First-principles data

[r²SCAN+SOC] orthorhombic C2 Hf1 N2 Zr3 [Cmmm]: electronic density of states near the Fermi level (within about 0.2 eV) = 0.248 states/eV per atom
[DFT-HSE06] tetragonal K1 P2 Pd2 [I4/mmm]: electronic density of states near the Fermi level (within about 0.2 eV) = 0.324 states/eV per atom
[MS1] YTaB4 [P6/mmm]: electronic density of states near the Fermi level (within about 0.2 eV) = 0.144 states/eV per atom
[DFT-HSE06] cubic Mo1 V1 [Pm-3m]: electronic density of states near the Fermi level (within about 0.2 eV) = 0.550 states/eV per atom, mean carrier speed at the Fermi energy = 7.980 10⁵ m/s
[DFT-HSE06] tetragonal As2 Co1 La1 Ni1 [I-4m2], -3% uniaxial strain along [001], other dimensions held: electronic density of states near the Fermi level (within about 0.2 eV) = 0.368 states/eV per atom, near-EF spin polarization = 1.13 %, maximum spin magnetic moment on a single atom = 1.836 μB
[DFT-HSE06] HfNb2Si2C5 [R3m]: electronic density of states near the Fermi level (within about 0.2 eV) = 0.279 states/eV per atom
[DFT-r2SCAN] SrCa3Cu2 [P4mm]: electronic density of states near the Fermi level (within about 0.2 eV) = 0.889 states/eV per atom, Drude ħω_p (rms average over x, y and z) = 4.414 eV, ab-plane unscreened plasma frequency = 4.357 eV, c-axis unscreened plasma energy = 4.528 eV, ρ0λ averaged over transport directions = 14.49 10⁻¹⁶ Ω m², (ρλ)_ab = 14.09 10⁻¹⁶ Ω m²
[SOGGA] cubic Cu1 Ga1 Ir1 Pd1 [F-43m], -1% biaxial strain in the (001) plane: electronic density of states near the Fermi level (within about 0.2 eV) = 0.349 states/eV per atom, mean carrier speed at the Fermi energy = 5.682 10⁵ m/s, energy difference ΔE with respect to the unstrained lattice = 1.387 meV/atom, half-trace of the in-plane stress tensor (compression negative) = -1.657 GPa
[r²SCAN+SOC] TiPt5 [Cmmm], on the lattice of TiRu5: electronic density of states near the Fermi level (within about 0.2 eV) = 0.674 states/eV per atom
[PBEsol+SOC] tetragonal Co1 Cu1 Ga2 [I-4m2]: electronic density of states near the Fermi level (within about 0.2 eV) = 0.370 states/eV per atom
[HISS] tetragonal Sc1 Te1 [P4/nmm]: electronic density of states near the Fermi level (within about 0.2 eV) = 0.597 states/eV per atom, mean carrier speed at the Fermi energy = 3.772 10⁵ m/s
[DFT-HSE06] monoclinic Na1 O3 [P21], -0.5% uniaxial strain along [001] (remark: doubtful: it relaxed to a cell whose proportions differ from the given one's by over 8%): electronic density of states near the Fermi level (within about 0.2 eV) = 0.487 states/eV per atom, energy difference ΔE with respect to the unstrained lattice = 0.013 meV/atom, uniaxial normal stress (compression negative) = -0.083 GPa
[DFT (LDA)] CrPt2 [Immm] (remark: not the ground state; doubtful): electronic density of states near the Fermi level (within about 0.2 eV) = 0.883 states/eV per atom, mean carrier speed at the Fermi energy = 3.606 10⁵ m/s
[DFT-r2SCAN] NbRh2Hg [I4/mmm], -1% biaxial strain in the (001) plane: electronic density of states near the Fermi level (within about 0.2 eV) = 0.406 states/eV per atom, mean carrier speed at the Fermi energy = 5.980 10⁵ m/s, energy difference ΔE with respect to the unstrained lattice = 2.326 meV/atom, half-trace of the in-plane stress tensor (compression negative) = -2.305 GPa
[r²SCAN+D3(BJ)] orthorhombic Hf2 Pd1 Si2 [Immm], at 3 GPa: electronic density of states near the Fermi level (within about 0.2 eV) = 0.476 states/eV per atom
[TM] MgZr3Pt2AgAl2 [Amm2]: electronic density of states near the Fermi level (within about 0.2 eV) = 0.405 states/eV per atom
[DFT-HSE06] orthorhombic Ag2 Al1 [Cmc21]: electronic density of states near the Fermi level (within about 0.2 eV) = 0.269 states/eV per atom
[MS-B86bl] tetragonal Mg3 Sc4 Zr1 [P4/mmm]: electronic density of states near the Fermi level (within about 0.2 eV) = 1.038 states/eV per atom
[rVV10] tetragonal N4 Nb2 Ta1 Zr1 [P4mm]: electronic density of states near the Fermi level (within about 0.2 eV) = 0.433 states/eV per atom
[r²SCAN-L] trigonal Cu3 O1 [P-31m], at 12 GPa: electronic density of states near the Fermi level (within about 0.2 eV) = 0.216 states/eV per atom
[rev-vdW-DF2] cubic Al2 Mg6 N1 [Fm-3m], on the lattice of Mg6In2N: electronic density of states near the Fermi level (within about 0.2 eV) = 0.461 states/eV per atom
[SOGGA] TiNbGe [P-62m]: electronic density of states near the Fermi level (within about 0.2 eV) = 0.742 states/eV per atom
[DFT-r2SCAN] cubic Co4 Sc1 Zn1 [F-43m], +4.5% uniaxial strain along [111], other dimensions held: electronic density of states near the Fermi level (within about 0.2 eV) = 0.912 states/eV per atom, near-EF spin polarization = -47.95 %, maximum spin magnetic moment on a single atom = 1.806 μB, energy difference ΔE with respect to the unstrained lattice = 16.03 meV/atom, uniaxial normal stress (compression negative) = 8.578 GPa
[r²SCAN+rVV10+SOC] GeSc2Te4 [R3m]: electronic density of states near the Fermi level (within about 0.2 eV) = 0.198 states/eV per atom
[DFT (LDA)] rhombohedral Cu3 Si1 Zr2 [R-3m] (remark: doubtful: a missing or small moment may come from starting with too little spin, or none): electronic density of states near the Fermi level (within about 0.2 eV) = 1.322 states/eV per atom, maximum spin magnetic moment on a single atom = 0.000 μB
[DFT (LDA)] tetragonal Ag1 Al1 Ba1 Ge2 [I-4m2]: electronic density of states near the Fermi level (within about 0.2 eV) = 0.369 states/eV per atom
[DFT-HSE06] tetragonal Ga1 Si1 Zr4 [I422]: electronic density of states near the Fermi level (within about 0.2 eV) = 0.617 states/eV per atom
[WC] TiZn2 [P-3m1], on the lattice of ScZn2: electronic density of states near the Fermi level (within about 0.2 eV) = 0.674 states/eV per atom
[DFT-r2SCAN] orthorhombic B2 Ru1 [Pmmn]: electronic density of states near the Fermi level (within about 0.2 eV) = 0.191 states/eV per atom
[LAK] trigonal Al1 Ga2 N2 P1 [P3m1], +2% biaxial strain in the (11-20) plane: electronic density of states near the Fermi level (within about 0.2 eV) = 0.046 states/eV per atom
[revTPSS] B2 NiAl, -1% uniaxial strain along [110]: electronic density of states near the Fermi level (within about 0.2 eV) = 0.412 states/eV per atom, mean carrier speed at the Fermi energy = 7.011 10⁵ m/s, energy difference ΔE with respect to the unstrained lattice = 1.055 meV/atom, uniaxial normal stress (compression negative) = -2.706 GPa
[OFR2] PtAlGe [F-43m]: electronic density of states near the Fermi level (within about 0.2 eV) = 0.344 states/eV per atom, mean carrier speed at the Fermi energy = 8.848 10⁵ m/s